Simulation summary

Formula	Symmetry	System	observed	Functional	Remark	Magnetic moment per atom [Bohr magnetons per atom]
Ni3Ag2IrCu9	Cm	-	-	PBEsol	-	0.07
Fe3N2	I4/mmm	alternating spin-up and spin-down (100) planes	-	vdW-DF	-	0.00
FeB	Pnma	spins parallel	FeB (Pnma): saturation moment per atom = 0.56 μB (extrapolated to 0 K)	PBEsol+SOC	-	0.55
WFeIr6	P4/mmm	-	-	r2SCAN	-	0.00
BaScRhO6	P-31c	-1% biaxial strain in the (0001) plane	-	r2SCAN	-	0.22
CdFe3O4	R-3m	-	-	LDA+U	-	0.00
La2NiO4	I4/mmm	+1% biaxial strain in the (001) plane	-	PBEsol	-	0.08
ZnMnGe	P4/nmm	at the lattice parameters of MgMnGe	-	PBEsol	-	0.72
FePd4Ni4	C2/m	-2% biaxial strain in the (100) plane	-	r2SCAN	-	0.88
Sr2CuGe	R3m	-	-	PBEsol	doubtful: two programs disagree under PBEsol	0.07
MnRh2In	P4/mmm	+2% (001) biaxial strain, out-of-plane dimension fixed	-	r2SCAN	-	1.18
SrMnAs	P4/nmm	at p = 4.5 GPa	-	r2SCAN	doubtful: the cell isn't fully relaxed	0.95
MnIr2Al3	P4/mmm	-	-	PBEsol	-	0.26
SrBiFeNbO6	R3	-2.25% (0001) biaxial strain, out-of-plane dimension fixed	-	PBEsol	-	0.40
LaFe2Ga	P63/mmc	-	-	optPBE-vdW	-	0.64
Ta4ZrFe5	P4/mmm	at 6 GPa	-	HSE06	-	0.55
Cr5Ge3C	P63/mcm	-	-	r2SCAN	-	0.79
high-temperature V3O5	C2/c	-	-	PBEsol	-	0.62
K5VO5	C2/c	-	-	r2SCAN	-	0.00
Cu2MnSiS3Se	Cm	-	-	HSE06	-	0.62
Rb2LiCrI6	P-3m1	biaxially strained by -2.25% in the (0001) plane	-	AM05+U+SOC	-	0.30
epsilon-Fe3Ge	-	++−− spin pattern	Fe3Ge (hexagonal, P63/mmc): saturation moment per atom = 1.5 μB	r2SCAN	-	0.00
Al2Co7Ni	P3m1	at p = 20 GPa	-	PBEsol	-	0.79
MnFe2Co2	Fmm2	+3.38% [010]/[001] shear strain	-	PBEsol	-	1.94
Ti4Ru2Fe4Ir2Zn3Ga	Fmm2	at p = 2 GPa	-	GAM	doubtful	0.38
K2MnGeF6	R-3	+1% biaxial strain in the (0001) plane	-	WC	-	0.50
Mn5Au	Cmmm	-	-	PBEsol	-	0.00
Co3N	P6_322	biaxially strained by -0.5% in the (11-20) plane	-	HSE06	-	1.00
CdTiVO4	Cm	at the lattice parameters of MnTiVO4	-	EV93	-	0.33
Mo2Co5Rh	Amm2	biaxially strained by +2% in the (010) plane	-	HSE03	-	0.84
Ti	Pm-3n	-	-	rev-vdW-DF2	-	0.34
CrBiTe2	R-3m	at 3 GPa	-	HSE06	-	0.00